DFT results

At the PBEsol ΔSCF on r2SCAN+rVV10 geometries level, a surface O atom (bonded to 2 H and Hf; donating an H bond to F; 0.2 Å above the adsorbate-free surface's top heavy atom) beside reacted HF (split into F (on Hf) and H (on O)) on HfO₂(1̄11) (monoclinic, hydroxylated, 2.3 terminal OH + 2.3 bridging OH + 2.3 H₂O per nm²) (coverage = 0.76/nm2) (remark: its lab check passed, but had no case like this; other products may be lower) shows a binding energy E_b of the oxygen 1s level with respect to the vacuum level of the surface without adsorbates (calibrated to one measured line) of 538.45 eV and a binding energy offset of the oxygen 1s photoemission peak from the substrate's own peak of 3.57 eV.